Calculated properties

## carbon-doped oxide (SiCOH) with two CH3 for every three Si (amorphous Si27C18O45H54 model), reaction Si-O + HF → Si-F + H-O of one molecule with one Si-O bond, for one representative 1.61 Å Si–O bond, attacked Si coordinated by 4 O, leaving O by 2 Si, Si–O–Si angle 145°
transition-state theory on r2SCAN+rVV10 results
remark: not checked against measurements; the glass is a bond-switching model; the highest of 2 saddles; no tunnelling or back reaction
log10 prefactor (s⁻¹, incl. ZPE term, 25 °C): 12.4
log10 rate coefficient (s⁻¹, molecule already at the bond, 400 °C): 1.7
log10 per-bond rate (s⁻¹, equilibrated with 1 bar of gas, 400 °C): -1.5
log10 prefactor (s⁻¹, incl. ZPE term, 400 °C): 11.8
log10 rate coefficient (s⁻¹, molecule already at the bond, 900 °C): 5.8
log10 per-bond rate (s⁻¹, equilibrated with 1 bar of gas, 900 °C): 1.4

## CH2-bridged OSG (SiCOH) with CH2 at 25% of the bridging sites (modeled as Si32C16O48H32), reaction Si-O + HF → Si-F + H-O of one molecule with one Si-O bond, for one representative 1.63 Å Si–O bond, attacked Si coordinated by 4 O, leaving O by 2 Si, Si–O–Si angle 128°
transition-state theory on r2SCAN+rVV10 results
remark: not checked against measurements; the glass is a bond-switching model; no tunnelling or back reaction
log10 prefactor (s⁻¹, incl. ZPE term, 25 °C): 13.1
log10 rate coefficient (s⁻¹, molecule already at the bond, 400 °C): 0.9
log10 per-bond rate (s⁻¹, equilibrated with 1 bar of gas, 400 °C): -2.9
log10 prefactor (s⁻¹, incl. ZPE term, 400 °C): 12.5
log10 rate coefficient (s⁻¹, molecule already at the bond, 900 °C): 5.6
log10 per-bond rate (s⁻¹, equilibrated with 1 bar of gas, 900 °C): 0.7

## hydrogenated amorphous silicon carbide (SiC:H) with 42% H (modelled as Si40C44H60), reaction Si-H + HF → Si-F + H2 of one molecule with one Si-H bond, at one 1.49 Å bond picked as typical, with the attacked Si bonded to 2 H and 2 C, and the leaving H to 1 Si
transition-state theory on r2SCAN+rVV10 results
remark: not checked against measurements; the glass is a bond-switching model; no tunnelling or back reaction
log10 prefactor (s⁻¹, incl. ZPE term, 900 °C): 12.8

## non-crystalline HfO2, reaction Hf-O + NH3 → Hf-NH2 + H-O of one molecule with one Hf-O bond, at a typical 2.04 Å bond making Hf–O–Hf angles of 103° and 140°, target Hf bonded to 6 O, leaving O to 3 Hf
transition-state theory on r2SCAN+rVV10 results
remark: not checked against measurements; a learned potential made the glass; other bonds change too; includes the molecule's move from another atom, where it may react more easily; the attacked bond doesn't fully break; no tunnelling or back reaction
log10 prefactor (s⁻¹, incl. ZPE term, 25 °C): 14.5
log10 prefactor (s⁻¹, incl. ZPE term, 400 °C): 13.6
log10 prefactor (s⁻¹, incl. ZPE term, 900 °C): 13.3

## Si30C10O55H30 supercell representing OSG (SiCOH) with 1 terminal methyl per 3 Si, reaction Si-O + NH3 → Si-NH2 + H-O of one molecule with one Si-O bond, at one 1.63 Å bond selected for a low product energy, attacked Si coordinated by 3 O and 1 C, leaving O by 2 Si, Si–O–Si angle 151°
transition-state theory on r2SCAN+rVV10 results
remark: not checked against measurements; the glass is a bond-switching model; no tunnelling or back reaction
log10 prefactor (s⁻¹, incl. ZPE term, 900 °C): 11.9

## hydrogenated amorphous silicon carbonitride (SiCN:H) with 39% H (modelled as Si36N22C28H54), reaction Si-H + HBr → Si-Br + H2 of one molecule with one Si-H bond, at one 1.5 Å bond picked for a low transition state, with the attacked Si bonded to 1 H, 1 N and 2 C, and the leaving H to 1 Si
transition-state theory on r2SCAN+rVV10 results
remark: not checked against measurements; the glass is a bond-switching model; the highest of 2 saddles; no tunnelling or back reaction
log10 prefactor (s⁻¹, incl. ZPE term, 25 °C): 13.4
log10 rate coefficient (s⁻¹, molecule already at the bond, 400 °C): 8.3
log10 per-bond rate (s⁻¹, equilibrated with 1 bar of gas, 400 °C): 3.7
log10 prefactor (s⁻¹, incl. ZPE term, 400 °C): 13.5
log10 rate coefficient (s⁻¹, molecule already at the bond, 900 °C): 10.6
log10 per-bond rate (s⁻¹, equilibrated with 1 bar of gas, 900 °C): 5.1

## amorphous SiOCN with 11 at.% H (Si40O40N18C10H14 model), reaction Si-N + H2O → Si-OH + H-N of one molecule with one Si-N bond, at one 1.75 Å Si–N bond selected for a low-energy product, attacked Si coordinated by 2 O and 2 N, leaving N by 3 Si at 125° and 126° to that bond
transition-state theory on r2SCAN+rVV10 results
remark: not checked against measurements; the glass is a bond-switching model; no tunnelling or back reaction
log10 prefactor (s⁻¹, incl. ZPE term, 900 °C): 11.8

## non-crystalline Si4O5N2, reaction Si-N + HF → Si-F + H-N of one molecule with one Si-N bond, attack at Si bearing 2 O and 2 N, one 1.73 Å bond chosen as representative, leaving N attached to 3 Si with its other bonds 131° and 131° from it
transition-state theory on r2SCAN+rVV10 results
remark: not checked against measurements; a learned potential made the glass; the highest of 2 saddles; rough, as the saddle's unstable mode wasn't resolved; the attacked bond doesn't fully break; a higher saddle may lie on the way; no tunnelling or back reaction
log10 prefactor (s⁻¹, incl. ZPE term, 25 °C): 11.8
log10 rate coefficient (s⁻¹, molecule already at the bond, 400 °C): 2.1
log10 per-bond rate (s⁻¹, equilibrated with 1 bar of gas, 400 °C): -1.0
log10 prefactor (s⁻¹, incl. ZPE term, 400 °C): 11.7
log10 rate coefficient (s⁻¹, molecule already at the bond, 900 °C): 6.1
log10 per-bond rate (s⁻¹, equilibrated with 1 bar of gas, 900 °C): 1.6

## organosilicate glass (SiCOH) with one methyl group to each Si (modelled as Si22C22O33H66), reaction Si-CH3 + HF → Si-F + CH4 of one molecule with one Si-CH3 bond, at one 1.85 Å bond picked for a low product, with the attacked Si bonded to 3 O and 1 C, and the leaving C to 3 H and 1 Si at angles of 110°, 110° and 113° to the bond
transition-state theory on r2SCAN+rVV10 results
remark: not checked against measurements; the glass is a bond-switching model; no tunnelling or back reaction
log10 prefactor (s⁻¹, incl. ZPE term, 25 °C): 13.7
log10 rate coefficient (s⁻¹, molecule already at the bond, 400 °C): -1.0
log10 per-bond rate (s⁻¹, equilibrated with 1 bar of gas, 400 °C): -5.7
log10 prefactor (s⁻¹, incl. ZPE term, 400 °C): 12.8
log10 rate coefficient (s⁻¹, molecule already at the bond, 900 °C): 4.6
log10 per-bond rate (s⁻¹, equilibrated with 1 bar of gas, 900 °C): -0.9

## amorphous hydrogenated silicon with 10 at.% hydrogen content (simulated as H12Si108), reaction Si-H + H2O → Si-OH + H2 of one molecule with one Si-H bond, at one 1.5 Å bond picked for a low product, with the attacked Si bonded to 1 H and 3 Si, and the leaving H to 1 Si
transition-state theory on r2SCAN+rVV10 results
remark: not checked against measurements; a learned potential made the glass; no tunnelling or back reaction
log10 prefactor (s⁻¹, incl. ZPE term, 25 °C): 13.5
log10 rate coefficient (s⁻¹, molecule already at the bond, 400 °C): 1.7
log10 prefactor (s⁻¹, incl. ZPE term, 400 °C): 12.2
log10 rate coefficient (s⁻¹, molecule already at the bond, 900 °C): 5.7
log10 prefactor (s⁻¹, incl. ZPE term, 900 °C): 11.7

## non-crystalline SiO2, reaction Si-O + H2 → Si-H + H-O of one molecule with one Si-O bond, for one representative 1.63 Å Si–O bond, attacked Si coordinated by 4 O, leaving O by 2 Si, Si–O–Si angle 128°
transition-state theory on r2SCAN+rVV10 results
remark: not checked against measurements; a learned potential made the glass; no tunnelling or back reaction
log10 prefactor (s⁻¹, incl. ZPE term, 900 °C): 8.9

## SiCO glass without hydrogen (carbon content 9 at.%, represented by Si42C10O64), reaction Si-O + H2 → Si-H + H-O of one molecule with one Si-O bond, for one representative 1.61 Å Si–O bond, attacked Si coordinated by 4 O, leaving O by 2 Si, Si–O–Si angle 129°
transition-state theory on r2SCAN+rVV10 results
remark: not checked against measurements; the glass is a bond-switching model; the attacked bond doesn't fully break; no tunnelling or back reaction
log10 prefactor (s⁻¹, incl. ZPE term, 900 °C): 12.4

## Si36F8O68 model of FSG (SiOF) containing 7 atom % F, reaction Si-F + H2 → Si-H + HF of one molecule with one Si-F bond, at one typical bond of length 1.58 Å, where the Si under attack is bound to F at 1.58 Å and three O at 1.61, 1.61 and 1.61 Å, and the departing F to 1 Si
transition-state theory on r2SCAN+rVV10 results
remark: not checked against measurements; the glass is a bond-switching model; no tunnelling or back reaction
log10 prefactor (s⁻¹, incl. ZPE term, 25 °C): 9.9
log10 rate coefficient (s⁻¹, molecule already at the bond, 400 °C): -10.3
log10 per-bond rate (s⁻¹, equilibrated with 1 bar of gas, 400 °C): -12.9
log10 prefactor (s⁻¹, incl. ZPE term, 400 °C): 9.9
log10 rate coefficient (s⁻¹, molecule already at the bond, 900 °C): -1.8
log10 per-bond rate (s⁻¹, equilibrated with 1 bar of gas, 900 °C): -4.4

## hydrogenated amorphous carbon (a-C:H) with 36% H (modelled as C96H54), reaction C=C + HF → C(F)-CH of one molecule with one C=C bond, at one 1.37 Å bond picked for a low product, with the attacked C bonded to 1 H and 2 C, and the double bond's other C to 3 C at angles of 108° and 127° to the bond
transition-state theory on r2SCAN+rVV10 results
remark: not checked against measurements; the glass is a bond-switching model; no tunnelling or back reaction
log10 prefactor (s⁻¹, incl. ZPE term, 900 °C): 12.3

## non-crystalline SrTiO3, reaction Sr-O + H2O → Sr-OH + H-O of one molecule with one Sr-O bond, attack at Sr in 7-fold O coordination, breaking a typical 2.59 Å bond to O, which has 1 Ti and 3 Sr nearest neighbors and bond angles of 89°, 97° and 110° with that bond
transition-state theory on r2SCAN+rVV10 results
remark: not checked against measurements; a learned potential made the glass; other bonds change too; the attacked bond doesn't fully break; no tunnelling or back reaction
log10 prefactor (s⁻¹, incl. ZPE term, 25 °C): 15.3
log10 prefactor (s⁻¹, incl. ZPE term, 400 °C): 14.4
log10 prefactor (s⁻¹, incl. ZPE term, 900 °C): 14.2

## SiN:H (amorphous, H content 20 at.%, model Si44N62H26), reaction Si-H + HBr → Si-Br + H2 of one molecule with one Si-H bond, for a single 1.48 Å bond chosen for its low-energy transition state, bond lengths at the attacked atom Si–H 1.48 Å and Si–N 1.74, 1.75 and 1.78 Å, departing H bound to 1 Si
transition-state theory on r2SCAN+rVV10 results
remark: not checked against measurements; the glass is a bond-switching model; no tunnelling or back reaction
log10 prefactor (s⁻¹, incl. ZPE term, 900 °C): 12.6

## a-SiCN:H with 21 at.% H (modeled as Si46N32C26H28), reaction Si-H + NH3 → Si-NH2 + H2 of one molecule with one Si-H bond, at one 1.49 Å bond picked for a low product, with the attacked Si bonded to 1 H, 2 N and 1 C, and the leaving H to 1 Si
transition-state theory on r2SCAN+rVV10 results
remark: not checked against measurements; the glass is a bond-switching model; no tunnelling or back reaction
log10 prefactor (s⁻¹, incl. ZPE term, 25 °C): 13.7
log10 prefactor (s⁻¹, incl. ZPE term, 400 °C): 12.4
log10 prefactor (s⁻¹, incl. ZPE term, 900 °C): 12.0

## amorphous Si28B6P4O75 (BPSG, 3 B : 2 P : 14 Si), reaction Si-O + H2 → Si-H + H-O of one molecule with one Si-O bond, for one representative 1.62 Å Si–O bond, attacked Si coordinated by 4 O, leaving O by 2 Si, Si–O–Si angle 136°
transition-state theory on r2SCAN+rVV10 results
remark: not checked against measurements; the glass is a bond-switching model; no tunnelling or back reaction
log10 prefactor (s⁻¹, incl. ZPE term, 900 °C): 11.4

## amorphous Si30B8O72 (borosilicate glass, 4 B : 15 Si), reaction B-O + NH3 → B-NH2 + H-O of one molecule with one B-O bond, for cleavage of one typical 1.36 Å bond between the B under attack (bound to 3 O) and the departing O (bound to 1 B and 1 Si, bond angle 145°)
transition-state theory on r2SCAN+rVV10 results
remark: not checked against measurements; the glass is a bond-switching model; other bonds change too; includes the molecule's move from another atom, where it may react more easily; no tunnelling or back reaction
log10 prefactor (s⁻¹, incl. ZPE term, 25 °C): 15.7
log10 rate coefficient (s⁻¹, molecule already at the bond, 400 °C): 0.6
log10 prefactor (s⁻¹, incl. ZPE term, 400 °C): 14.2
log10 rate coefficient (s⁻¹, molecule already at the bond, 900 °C): 6.0
log10 prefactor (s⁻¹, incl. ZPE term, 900 °C): 13.8

## non-crystalline Al3O3N, reaction Al-N + H2O → Al-OH + H-N of one molecule with one Al-N bond, one typical bond, r(Al–N) = 1.78 Å, CN(attacked Al) = 2 O + 2 N, CN(leaving N) = 4 Al, θ at N = 94°, 110°, 116° relative to the bond
transition-state theory on r2SCAN+rVV10 results
remark: not checked against measurements; a learned potential made the glass; other bonds change too; rough, as the saddle's unstable mode wasn't resolved; the attacked bond doesn't fully break; a higher saddle may lie on the way; no tunnelling or back reaction
log10 prefactor (s⁻¹, incl. ZPE term, 25 °C): 12.8
log10 prefactor (s⁻¹, incl. ZPE term, 400 °C): 13.0
log10 prefactor (s⁻¹, incl. ZPE term, 900 °C): 13.2

## non-crystalline ZrO2, reaction Zr-O + NH3 → Zr-NH2 + H-O of one molecule with one Zr-O bond, one scissile bond of 2.03 Å selected for a low-lying transition state, with 7 O around the target Zr and 3 Zr around the leaving O, whose other bonds are at 106° and 110° to it
transition-state theory on r2SCAN+rVV10 results
remark: not checked against measurements; a learned potential made the glass; other bonds change too; includes the molecule's move from another atom, where it may react more easily; the attacked bond doesn't fully break; no tunnelling or back reaction
log10 prefactor (s⁻¹, incl. ZPE term, 25 °C): 15.2
log10 prefactor (s⁻¹, incl. ZPE term, 400 °C): 14.0
log10 prefactor (s⁻¹, incl. ZPE term, 900 °C): 13.6

## Si32P4O74 model of phosphosilicate glass with one phosphorus atom per eight silicon atoms, reaction P=O + NH3 → P(NH2)-OH of one molecule with one P=O bond, at a representative 1.46 Å P=O bond, attack at the P of the PO₄ unit with bonds of 1.46, 1.55, 1.57 and 1.58 Å, double-bond O linked to 1 P
transition-state theory on r2SCAN+rVV10 results
remark: not checked against measurements; the glass is a bond-switching model; other bonds change too; includes the molecule's move from another atom, where it may react more easily; no tunnelling or back reaction
log10 prefactor (s⁻¹, incl. ZPE term, 25 °C): 15.4
log10 rate coefficient (s⁻¹, molecule already at the bond, 400 °C): 1.7
log10 prefactor (s⁻¹, incl. ZPE term, 400 °C): 14.0
log10 rate coefficient (s⁻¹, molecule already at the bond, 900 °C): 6.6
log10 prefactor (s⁻¹, incl. ZPE term, 900 °C): 13.7

## amorphous GeO2, reaction Ge-O + H2 → Ge-H + H-O of one molecule with one Ge-O bond, at one 1.77 Å bond picked for a low transition state and for a low product, with the attacked Ge bonded to 4 O, and the leaving O to 2 Ge at an angle of 114° to the bond
transition-state theory on r2SCAN+rVV10 results
remark: not checked against measurements; a learned potential made the glass; reducing the cations instead may be far more favourable; no tunnelling or back reaction
log10 prefactor (s⁻¹, incl. ZPE term, 25 °C): 12.9
log10 rate coefficient (s⁻¹, molecule already at the bond, 400 °C): 3.8
log10 per-bond rate (s⁻¹, equilibrated with 1 bar of gas, 400 °C): -3.8
log10 prefactor (s⁻¹, incl. ZPE term, 400 °C): 12.5
log10 rate coefficient (s⁻¹, molecule already at the bond, 900 °C): 7.3
log10 per-bond rate (s⁻¹, equilibrated with 1 bar of gas, 900 °C): 0.7

## non-crystalline Si2N2O, reaction Si-O + H2 → Si-H + H-O of one molecule with one Si-O bond, for one representative 1.6 Å Si–O bond, attacked Si coordinated by 3 O and 1 N, leaving O by 2 Si, Si–O–Si angle 145°
transition-state theory on r2SCAN+rVV10 results
remark: not checked against measurements; a learned potential made the glass; other bonds change too; the attacked bond doesn't fully break; no tunnelling or back reaction
log10 prefactor (s⁻¹, incl. ZPE term, 25 °C): 11.0
log10 rate coefficient (s⁻¹, molecule already at the bond, 400 °C): -11.3
log10 per-bond rate (s⁻¹, equilibrated with 1 bar of gas, 400 °C): -16.2
log10 prefactor (s⁻¹, incl. ZPE term, 400 °C): 11.2
log10 rate coefficient (s⁻¹, molecule already at the bond, 900 °C): -1.8
log10 per-bond rate (s⁻¹, equilibrated with 1 bar of gas, 900 °C): -6.6

## non-crystalline Hf2Si2O5N2, reaction Si-N + NH3 → Si-NH2 + H-N of one molecule with one Si-N bond, attack at Si bearing 2 O and 2 N, one 1.72 Å bond chosen as representative, leaving N attached to 3 Si with its other bonds 109° and 128° from it
transition-state theory on r2SCAN+rVV10 results
remark: not checked against measurements; a learned potential made the glass; other bonds change too; the attacked bond doesn't fully break; no tunnelling or back reaction
log10 prefactor (s⁻¹, incl. ZPE term, 25 °C): 15.6
log10 prefactor (s⁻¹, incl. ZPE term, 400 °C): 14.2
log10 prefactor (s⁻¹, incl. ZPE term, 900 °C): 13.9